DFT results

Compound	Case	Functional	Remark	Core-level C 1s binding-energy shift (relative to C bonded to 3 H and C in gaseous EtOH) [eV]
silicon (100) surface (2×1) whose dimers each carry one hydrogen atom and one OH group, with all the groups on the same side of the row	C atom (in a molecule with no bond to the surface; bonded to 3 H and C) of intact adsorbed EtOH, at a coverage of 0.85/nm²	HSE06 ΔSCF on r2SCAN+rVV10 geometries	not checked against measurements	-1.23